Calculated properties

Q: What does r2SCAN+rVV10 give for the (010) face of Ag3CsSe2 in C2/m, #12 (Ag3CsSe2 termination above Ag3CsSe2, from the bulk band edges)?
A: The electron affinity is 3.89 eV.

Q: What does r2SCAN+rVV10 give for the (001) face of příbramite (copper antimony diselenide) (CuSe termination above Se)?
A: The Cu surface-atom displacement along the outward normal, referenced to the slab center is -0.93 Å and the Se surface-atom displacement along the outward normal, referenced to the slab center is 0.07 Å.

Task: estimate the HSE06 result for the S_i defect in zinc-blende ZnS in F-43m, #216.
Answer: trap level E_t − E_v (+1/0) 0.61 eV, trap depth E_c − E_t (+1/0) 2.76 eV, trap level E_t − E_v (0/-2) 3.33 eV and trap depth E_c − E_t (0/-2) 0.04 eV

Task: estimate the DD-RSH-CAM result for the V_As defect in wurtzite aluminum arsenide in P63mc, #186 (remark: further charges may be stable).
Answer: trap level E_t − E_v (+3/+1) 0.39 eV, trap depth E_c − E_t (+3/+1) 2.15 eV, trap level E_t − E_v (+1/-1) 1.43 eV, trap depth E_c − E_t (+1/-1) 1.11 eV, trap level E_t − E_v (-1/-3) 2.12 eV and trap depth E_c − E_t (-1/-3) 0.42 eV